Computed values

potassium metagallate (space group I4̄2d)
functional: r²SCAN
density: 3.88 g/cc
formation energy ΔEcp relative to the most competing phases: -125 meV atom⁻¹
cohesive energy of the solid: 4.36 eV atom⁻¹
observed: KGaO2 (Pbca): density 3.78 g/cm³

YScO2F2 (space group P21)
functional: r²SCAN
density: 4.40 g/cc
cohesive energy of the solid: 6.72 eV atom⁻¹

FeCrO₃ (space group R32)
functional: r²SCAN+U
density: 5.20 g/cc
formation energy ΔEcp relative to the most competing phases: 21 meV atom⁻¹
observed: FeCrO3 (R-3c): density 5 g/cm³

Li2PbSnBi6 (space group R3m)
functional: r²SCAN+rVV10
density: 8.46 g/cc
formation energy ΔEcp relative to the most competing phases: 44 meV atom⁻¹
cohesive energy of the solid: 2.63 eV atom⁻¹
Fermi-level density of states: 0.074 per eV per atom

ordered Sn₀.₅Si₀.₅F₃ (space group R3̄m)
functional: r²SCAN+rVV10
density: 4.65 g/cc
formation energy ΔEcp relative to the most competing phases: 21 meV atom⁻¹
cohesive energy of the solid: 4.74 eV atom⁻¹

α-vanadium(IV) oxide sulfate (space group P4/n)
functional: r²SCAN+U+rVV10
density: 3.52 g/cc
formation energy ΔEcp relative to the most competing phases: 11 meV atom⁻¹
observed: density 3.36 g/cm³ (α, powder, X-ray density)

BiPt₅Se₃ (space group Pc)
functional: r²SCAN
density: 13.22 g/cc
formation energy ΔEcp relative to the most competing phases: 51 meV atom⁻¹
cohesive energy of the solid: 4.54 eV atom⁻¹
Fermi-level density of states: 0.37 per eV per atom

ReTeSe (space group F4̄3m)
functional: r²SCAN
density: 9.58 g/cc
formation energy ΔEcp relative to the most competing phases: 43 meV atom⁻¹
cohesive energy of the solid: 4.42 eV atom⁻¹

TiRuAl₂Si₂ (space group F222)
functional: r²SCAN
density: 5.09 g/cc
cohesive energy of the solid: 5.07 eV atom⁻¹
Fermi-level density of states: 0.545 per eV per atom

Hf5CN4 (space group I4/m)
functional: r²SCAN
density: 13.55 g/cc
formation energy ΔEcp relative to the most competing phases: 11 meV atom⁻¹
cohesive energy of the solid: 7.62 eV atom⁻¹
Fermi-level density of states: 0.28 per eV per atom

InSb₂S₄Cl (space group C2/m)
functional: r²SCAN+rVV10
density: 3.51 g/cc
formation energy ΔEcp relative to the most competing phases: 60 meV atom⁻¹
cohesive energy of the solid: 3.29 eV atom⁻¹

CoNiB (space group Fmmm)
functional: r²SCAN
density: 8.28 g/cc
formation energy ΔEcp relative to the most competing phases: 20 meV atom⁻¹
cohesive energy of the solid: 5.41 eV atom⁻¹
Fermi-level density of states: 0.54 per eV per atom

Na₃TaNb₂O₆ (space group P6̄m2)
functional: r²SCAN
density: 6.76 g/cc
formation energy ΔEcp relative to the most competing phases: 11 meV atom⁻¹
cohesive energy of the solid: 5.88 eV atom⁻¹

TaMo (space group Imma)
functional: r²SCAN
density: 13.77 g/cc
formation energy ΔEcp relative to the most competing phases: 8 meV atom⁻¹
cohesive energy of the solid: 6.98 eV atom⁻¹
Fermi-level density of states: 0.55 per eV per atom

lutetium orthophosphate (space group Cmcm)
functional: r²SCAN
density: 6.42 g/cc
formation energy ΔEcp relative to the most competing phases: 35 meV atom⁻¹
cohesive energy of the solid: 6.37 eV atom⁻¹
observed: LuPO4 (I41/amd): density 6.53 g/cm³

Al₅Nb₃O₁₂ (space group P6₃/mmc)
functional: r²SCAN+rVV10
density: 5.12 g/cc
formation energy ΔEcp relative to the most competing phases: 18 meV atom⁻¹
cohesive energy of the solid: 6.73 eV atom⁻¹

Ba₄O₃ (space group P6₃/mmc)
functional: r²SCAN+rVV10
density: 5.71 g/cc

Y₂GeSe (space group R3̄m)
functional: r²SCAN
density: 5.45 g/cc
formation energy ΔEcp relative to the most competing phases: 17 meV atom⁻¹
cohesive energy of the solid: 5.29 eV atom⁻¹
Fermi-level density of states: 0.13 per eV per atom

W₇O₁₈(PO₄)₂ (space group P321)
functional: r²SCAN+U
density: 5.53 g/cc
formation energy ΔEcp relative to the most competing phases: 54 meV atom⁻¹

ThBiSb (space group P4/nmm)
functional: r²SCAN+rVV10
density: 10.15 g/cc
formation energy ΔEcp relative to the most competing phases: -16 meV atom⁻¹
cohesive energy of the solid: 4.74 eV atom⁻¹
Fermi-level density of states: 0.32 per eV per atom

RuBe4Si (space group F-43m)
functional: r²SCAN
density: 5.11 g/cc
formation energy ΔEcp relative to the most competing phases: -64 meV atom⁻¹
cohesive energy of the solid: 4.74 eV atom⁻¹
Fermi-level density of states: 0.00 per eV per atom

MgTe (space group P63/mmc)
functional: r²SCAN+rVV10
density: 4.85 g/cc
formation energy ΔEcp relative to the most competing phases: 33 meV atom⁻¹
cohesive energy of the solid: 3.14 eV atom⁻¹
observed: MgTe (phase not stated): cohesive energy 2.86 eV per atom (heats of formation); MgTe (wurtzite, P63mc): density 3.85 g/cm³

SmPd₂Bi (space group Fm3̄m)
functional: r²SCAN
density: 11.30 g/cc
formation energy ΔEcp relative to the most competing phases: 110 meV atom⁻¹
Fermi-level density of states: 0.30 per eV per atom

SrAg₄Bi₂ (space group R3̄m)
functional: optB86b-vdW
density: 9.20 g/cc
formation energy ΔEcp relative to the most competing phases: 68 meV atom⁻¹
Fermi-level density of states: 0.18 per eV per atom